DFT results

Task: estimate the DFT (PBEsol) result for the (001) face of AuV<sub>2</sub> [No. 12] (d<sub>slab</sub> = 17.7 Å).
Answer: workfunction 4.72 eV

Q: What does hybrid DFT (HSE06) give for a (110) slab of AgAuHf (around 8 angstroms thick, outermost silver swapped out for mercury)?
A: The workfunction is 4.46 eV.

Task: estimate the rev-vdW-DF2 result for the (110) face of Hf<sub>3</sub>Se<sub>4</sub> [No. 12] (d<sub>slab</sub> = 13.7 Å).
Answer: workfunction 4.36 eV

Task: estimate the hybrid DFT (HSE06) result for the (010) face of Ni<sub>2</sub>Co<sub>2</sub>Ru<sub>3</sub> [No. 8] (d<sub>slab</sub> = 6.4 Å) (remark: doubtful: the run may have ended in a false, metastable or unconverged electronic or spin state).
Answer: workfunction 4.21 eV

Q: What does r2SCAN+D3(BJ)-ATM+SOC give for the (010) surface of Pd5Ag [Cmmm] (11.7 Å film)?
A: The workfunction is 5.05 eV.

Task: estimate the hybrid DFT (HSE06) result for the (100) face of CuScMg<sub>2</sub> [No. 139] (d<sub>slab</sub> = 6.7 Å).
Answer: workfunction 3.39 eV

Task: estimate the DFT (PBEsol) result for the (001) face of ullmannite nickel antimony sulfide (d<sub>slab</sub> = 8.8 Å).
Answer: workfunction 4.61 eV

Task: estimate the DFT (PBEsol) result for the (100) face of Cu<sub>2</sub>AgMg [No. 139] (d<sub>slab</sub> = 3.8 Å).
Answer: workfunction 4.00 eV

Q: What does DFT (r2SCAN) give for the (010) face of InWO<sub>4</sub> [No. 65] (d<sub>slab</sub> = 10.5 Å)?
A: The workfunction is 4.30 eV.

Task: estimate the hybrid DFT (HSE06) result for the (10-10) surface of Sc6MnAs2 [P-62m] (12.5 Å film).
Answer: workfunction 2.81 eV

Q: What does hybrid DFT (HSE06) give for the (101) face of In<sub>4</sub>ZnPd [No. 123] (d<sub>slab</sub> = 3.7 Å) (remark: doubtful)?
A: The workfunction is 4.08 eV.

Q: What does DFT (PBEsol) give for the (101) face of Sn<sub>4</sub>Au<sub>5</sub> [No. 87] (d<sub>slab</sub> = 11.3 Å)?
A: The workfunction is 4.49 eV.

Q: What does r2SCAN+D3(BJ) give for the (100) face of RuZr<sub>2</sub>Ge<sub>2</sub> [No. 127] (d<sub>slab</sub> = 6.4 Å)?
A: The workfunction is 4.03 eV.

Task: estimate the hybrid DFT (HSE06) result for the (10-10) face of V<sub>2</sub>Ti [No. 194] (d<sub>slab</sub> = 8.7 Å).
Answer: workfunction 3.99 eV

Q: What does BEEF-vdW give for the (010) face of Ni<sub>3</sub>PtCr [No. 12] (d<sub>slab</sub> = 7.2 Å)?
A: The workfunction is 5.08 eV.

Task: estimate the hybrid DFT (HSE06) result for the (010) surface of Y4ZnGa3 [Imm2] (10.7 Å film).
Answer: workfunction 3.38 eV